First-principles data

At the TM level, a neutral B_i center in CHf2N3Nb2 [P2/m] (32 atoms per supercell, pure elements as reference) (remark: doubtful: it includes the strain energy of another functional's geometry) shows a formation enthalpy of 2.92 eV.
According to PET-OMat-S (machine-learned potential), a neutral Ir vacancy (4-fold site) in Mo2Ir3B5 [Imm2] (50-atom cell, from the pure elements) has a formation enthalpy of 3.02 eV.
At the DFT (LDA) level, a neutral Va_O center (site 2 of 5) in CdO8Sn7 [Pmm2] (32 atoms per supercell, pure elements as reference) (remark: doubtful: it includes the strain energy of another functional's geometry) shows a formation enthalpy of 3.29 eV.
At the r2SCAN-L level, a neutral Ir_Mg center in AlIrMgRh [F-43m] (32 atoms per supercell, pure elements as reference) (remark: doubtful: it includes the strain energy of another functional's geometry) shows a formation enthalpy of 2.09 eV.
At the hybrid DFT (HSE06) level, a neutral Va_Se center (site 3 of 4) in a sheet of Nb3ReSe8 (36 atoms per supercell, pure elements as reference) (remark: doubtful: it includes the strain energy of another functional's geometry) shows a formation enthalpy of 2.74 eV.
At the hybrid DFT (HSE06) level, a neutral Va_O center (site 6 of 6) in NbO6SnTa [Cm] (27 atoms per supercell, pure elements as reference) shows a formation enthalpy of 5.00 eV.
According to DFT (LDA), a neutral Y vacancy in Y2TiNbGe2 [P-4m2] (24-atom cell, from the pure elements) (remark: doubtful: it includes the strain energy of another functional's geometry) has a formation enthalpy of 3.77 eV.
According to hybrid DFT (HSE06), a neutral H_i center in CaLaN4 [C2] (24 atoms per supercell, pure elements as reference) (remark: doubtful: it includes the strain energy of another functional's geometry) has a formation enthalpy of 0.53 eV.
At the DFT (r2SCAN) level, a neutral Cd_Ge center in Cd2GeSe4 [I-4] (35 atoms per supercell, pure elements as reference) shows a formation enthalpy of 1.74 eV.
At the MS1 level, a neutral Va_Pb center in CdPbSn2Te4 [P2/m] (32 atoms per supercell, pure elements as reference) (remark: doubtful: it includes the strain energy of another functional's geometry) shows a formation enthalpy of 1.21 eV.
According to GAM, a neutral Pd vacancy (next to 3 Ag, 6 Pd and 5 Sc) in Sc3Pd4Ag [R-3m] (32-atom cell, from the pure elements) (remark: doubtful: it includes the strain energy of another functional's geometry) has a formation enthalpy of 1.87 eV.
According to r2SCAN+D3(BJ)-ATM, a neutral Va_Al center (site 1 of 5) in ordered AlAs0.4Sb0.6 [R3m] (40 atoms per supercell, pure elements as reference) (remark: doubtful) has a formation enthalpy of 2.62 eV.
According to rVV10, a neutral Pt_Se center (site 3 of 4) in ordered PtSSe0.8Te0.2 [P3m1] (45 atoms per supercell, pure elements as reference) has a formation enthalpy of 0.84 eV.
According to PET-OMAD-S (machine-learned potential), a neutral Va_Pd center (next to 2 Al, 2 Hf and 8 Pd) in Al2HfPd8 [Immm] (33 atoms per supercell, pure elements as reference) has a formation enthalpy of 1.49 eV.
At the OFR2 level, a neutral Li_i center in GaGe2Sb [I-42d] (32 atoms per supercell, pure elements as reference) (remark: doubtful: it includes the strain energy of another functional's geometry) shows a formation enthalpy of -0.11 eV.
According to DFT (r2SCAN), a neutral Va_Mo center in MoPd2 [I4/mmm] (27-atom host supercell, Pd-rich regime) has a formation enthalpy of 1.42 eV.
According to optPBE-vdW, a neutral Va_Zr center in CaPd9Zr2 [P4/mmm] (24 atoms per supercell, pure elements as reference) (remark: doubtful: it includes the strain energy of another functional's geometry) has a formation enthalpy of 4.71 eV.
According to rSCAN, a neutral Va_W center in ordered TaW0.5Mo0.5 [F-43m] (32 atoms per supercell, pure elements as reference) (remark: doubtful: it includes the strain energy of another functional's geometry) has a formation enthalpy of 4.27 eV.
At the r2SCAN+rVV10 level, a neutral Ir_Ti center in Al2CuIr2NiTi2 [P-4m2] (32 atoms per supercell, pure elements as reference) shows a formation enthalpy of 1.88 eV.
At the hybrid DFT (HSE06) level, a neutral Va_Nb center (next to 1 Cu and 13 Nb) in CuNb3 [P4/nmm] (32-atom host supercell, Cu-rich regime) (remark: doubtful: it includes the strain energy of another functional's geometry) shows a formation enthalpy of 3.29 eV.
At the DFT-PBEsol level, a neutral Hg vacancy in CsRbHgSn [Amm2] (32-atom cell, from the pure elements) shows a formation enthalpy of 1.19 eV.
According to PET-OMat-S+D3(BJ) (machine-learned potential), a neutral Va_Se center (site 2 of 5) in Hf4Se10Sn [C2/m] (30 atoms per supercell, pure elements as reference) has a formation enthalpy of 2.41 eV.
At the SevenNet-l3i5 (machine-learned potential) level, a neutral In_As center (site 5 of 5) in ordered In0.875Ga0.125As0.875Sb0.125 [Cm] (32 atoms per supercell, pure elements as reference) shows a formation enthalpy of 1.44 eV.
At the MACE-MPA-0+D3(BJ) (machine-learned potential) level, a neutral Va_In center (site 4 of 7) in ordered In0.875Ga0.125Se0.75S0.25 [Pm] (32 atoms per supercell, pure elements as reference) shows a formation enthalpy of 2.10 eV.